First-principles data

Task: estimate the PBEsol result for the (010) surface of AlNbO4 (Pnc2) (4.6 Å film).
Answer: nearest-neighbor distance averaged over all atoms 1.758 angstrom, slab thickness between the outermost nuclei 4.830 angstrom and min. internuclear distance 1.701 angstrom

Q: What does PBEsol give for the (10-10) surface of MoC (P63/mmc) (5.0 Å film)?
A: The nearest-neighbor distance averaged over all atoms is 2.089 angstrom, the slab thickness between the outermost nuclei is 3.697 angstrom and the min. internuclear distance is 2.078 angstrom.

Q: What does PBEsol give for a neutral Cu interstitial in MgCdSn2O6 (R3) (40-atom cell, from the pure elements) (remark: doubtful: it includes the strain energy of another functional's geometry)?
A: The defect formation energy is 3.19 eV.

Task: estimate the r²SCANh result for tetragonal strontium stannate (I4/mcm).
Answer: computed band gap 2.92 eV
Experiment gives SrSnO3 (Pnma) a band gap of 4.16 eV.

Q: What does r2SCAN give for a neutral iodine-on-germanium antisite defect in GeBrI (P3m1) (27 atoms per supercell, pure elements as reference) (remark: doubtful: it includes the strain energy of another functional's geometry)?
A: The defect formation energy is 2.37 eV.

Task: estimate the Tersoff (force field) result for SiC7 (P-43m).
Answer: polycrystalline transverse sound velocity 10.19 km/s and Debye temperature from elastic constants 1760 K

Q: What does PET-OMat-S (machine-learned potential) give for V2Sn2S6TeSe (P3m1) (remark: doubtful: it includes the strain energy of another functional's geometry)?
A: The formation enthalpy is -0.48 eV per atom.

Task: estimate the PBEsol result for a nitrogen substitutional on carbon (site 3 of 10) in TiSiC2 (Cm) (substituted fraction x = 1/20) (remark: doubtful).
Answer: total magnetization of the cell 0.294 Bohr magnetons and max. atomic spin moment ms 0.041 Bohr magnetons

Task: estimate the HSE06@PBE result for a (111)-oriented antifluorite lithium oxide surface (5.3 Å thick film).
Answer: computed min. direct gap 4.182 eV

Task: estimate the MACE-MPA-0 (machine-learned potential) result for WIrO4 (Cmmm) (remark: doubtful: it relaxed to a cell whose proportions differ from the given one's by over 8%).
Answer: mean atomic volume 11.7 Å^3/atom

Task: estimate the PBEsol result for a (110)-oriented TiTaC surface (Imma) (8.7 Å thick film).
Answer: E_surf 2.35 J m⁻²

Task: estimate the MACE-MPA-0 (machine-learned potential) result for a neutral oxygen interstitial in CdZnS2 (P-4m2) (32 atoms per supercell, pure elements as reference).
Answer: defect formation energy -0.24 eV

Q: What does PBE give for the (110) surface of chalcopyrite CuGaSe2 (I-42d) (3.9 Å film)?
A: The CBM depth below vacuum is 3.57 eV.
Experimentally, CuGaSe2 (I-42d) has an electron affinity of 4 eV.

Q: What does PBEsol give for Cd substituting for In in a sheet of InGaSe2 (1 in 9)?
A: The unit-cell parameter a is 3.887 angstrom, the vertical distance between the top and bottom atoms is 5.109 angstrom, the average of the 4 shortest interatomic distances from the doping site is 2.602 angstrom and the relative change in area per atom is 1.154 %.

Q: What does PBE give for MnFeAl2F10 (C2/m)?
A: The GH is 41.15 GPa, the E_VRH is 108.0 GPa, the highest phonon frequency at q = 0 for the cell used in the calculation is 686.1 cm^-1 and the max. atomic spin moment ms is 4.098 Bohr magnetons.

Q: What does SevenNet-0 (machine-learned potential) give for the neutral indium vacancy in zinc-blende indium arsenide (F-43m) (32-site supercell, μ_As at the As-rich limit)?
A: The defect formation energy is 1.26 eV.